Compound, Space group, System, Method, Remark, Calculated band gap [eV]
AlAgGeSe2S2, "C2, monoclinic", -, TM, -, 1.86
Ru2ZrSi, "Fm-3m, cubic", uniaxial [001] strain of -1%, HSE06 hybrid DFT, -, 0.78
NaHClBr, "Cm, monoclinic", "under biaxial strain of +1.5% in the (100) plane, other dimensions fixed", HSE06 hybrid DFT, -, 5.57
LaAcK2Te4, "P2/m, monoclinic", -, DD-r2SCANH, -, 2.96
Cu2K2SeTe, "P-6m2, hexagonal", -, AM05, -, 0.00
ZnCdBe2Se4, "P3m1, trigonal", -, DD-r2SCANH+SOC, -, 2.66
ScInO3, "R32, rhombohedral", in the unit cell of InGaO3, mBJ, -, 5.32
TiTaNbAl9, Fmm2, -, HSE06 hybrid DFT, -, 0.00
CaO2, C2/c, -, r2SCAN meta-GGA, -, 3.49
AgSrAs, "P63/mmc, hexagonal", -, PBE0, -, 1.00
CuGeAsSe, "R3m, rhombohedral", -, HSE06 hybrid DFT, -, 0.00
PNO, Cc, +2% biaxial strain in the (001) plane, DFT (PBEsol), -, 4.92
Rb2SnF2Cl4, C2/m, on the lattice of Rb2GeF2Cl4, r2SCAN0, -, 6.01
LaCuO2, P63/mmc, -, rev-vdW-DF2, -, 2.59
Sn2Si3Ge5, R3m, -, r2SCAN+rVV10, doubtful: so small a gap may close between the k-points, 0.02
ZrPt3Si2, P6/mmm, -, r2SCAN meta-GGA, -, 0.00
InPt3Sb, "P-6m2, hexagonal", in the unit cell of Ni3InSb, vdW-DF3-opt1, -, 0.00
Zn3Ca2SrBa6, "Cmm2, orthorhombic", -, HSE06 hybrid DFT, -, 0.00
VB3, "R-3m, rhombohedral", -, HSE03, -, 0.00
Rh2MgSi, "P4/mmm, tetragonal", -, HSE06 hybrid DFT, -, 0.00
Ge4SeTe3, "Cmmm, orthorhombic", -, HSE06 hybrid DFT, -, 0.24
Mo3S3Se2Te, "Cm, monoclinic", +0.75% equibiaxial strain in (001), mTASK, -, 1.04
Ru3Ta4, "P6/mmm, hexagonal", -, HSE12s+SOC, -, 0.00
WSCl4, P-1, at 2 GPa, HISS, -, 3.04